At the r2SCAN level, an Ag substitutional on Pd (Ag_Pd) (5-fold site) in Sr2Pd3AlSi4 [C222] (1 in 9) shows a substitution energy of 1.6 eV.
According to r2SCAN, Ru2Ni3Al3Si2 [Amm2] has a theoretical E_gap of 0.0 eV.
According to PBEsol, tetragonal barium tungstate has a cell volume per atom of 16 A^3/atom.
According to r2SCAN+D3(BJ), a (110)-oriented K4AgCl5 surface [I4] (13.5 Å film) has a conduction band minimum below the vacuum level of 1.1 eV.
At the r2SCAN level, a neutral Al vacancy (site 2 of 5) in Pt3NiCuAl7 [Amm2] (24-atom cell) shows a density of states within about 0.4 eV of the Fermi energy of 0.412 states/eV per atom.
According to r2SCAN+SOC, a (110)-oriented Pt3Pd2 surface [I4/mmm] (7.8 Å film) has a density of states within about 0.2 eV of the Fermi energy of 1.470 states/eV per atom.
At the HSE06 level, Zr substituting for Ta (site 2 of 3) in TiTa3Mo4 [P4/mmm] (1 in 12) shows a density of states within about 0.4 eV of the Fermi energy of 0.896 states/eV per atom.
At the LDA level, a (110)-oriented LaTeO4F surface [C2/m] (11.8 Å film) (remark: doubtful: it includes the strain energy of another functional's geometry) shows a surface formation energy of 0.6 J m⁻².
At the PET-OMat-S (machine-learned potential) level, ordered Cu2GeSTe0.5Se1.5 [P1] shows a cell volume per atom of 22 A^3/atom.
At the HISS level, the (110) surface of CaZnIn4 [Cmcm] (8.6 Å film) (remark: doubtful) shows a density of states within about 0.2 eV of the Fermi energy of 0.310 states/eV per atom.
According to r2SCAN+D3(BJ), a neutral In monovacancy (V_In) (site 6 of 7) in In7P4As2Sb [Cm] (42-atom cell) has a theoretical energy of the lowest unoccupied state relative to the highest occupied state of 0.000 eV.
At the BEEF-vdW level, a W substitutional on Ca (W_Ca) in ordered Sr0.75Ca0.25Zn [P4/mmm] (1 in 4) shows a density of states within about 0.4 eV of the Fermi energy of 0.742 states/eV per atom.
At the r2SCAN level, a Bi substitutional on Ge (Bi_Ge) in ZrNiGe [P4/nmm] (1 in 8) shows a substitution energy of 1.7 eV.
At the EV93 level, a (10-10)-oriented GaAl2As3 surface [P63mc] (3.5 Å film) shows an ionization potential (IP) of 5.2 eV.
At the r2SCAN level, PbBi2O6 [P-31m] shows a c44 of 37.32 GPa, a Poisson's ratio (Voigt–Reuss–Hill average) of 0.315, a longitudinal sound velocity vl (polycrystalline) of 4.049 km s⁻¹, a polycrystalline shear wave velocity of 2.105 km s⁻¹ and a Debye characteristic temperature from elastic data of 277.9 K.
At the HSE06 level, a N substitutional on Ge (N_Ge) (next to 2 Ge and 2 Si) in Sn2SiGe3 [Pmm2] (1 in 12) (remark: doubtful: it includes the strain energy of another functional's geometry) shows a substitution energy of 2.2 eV.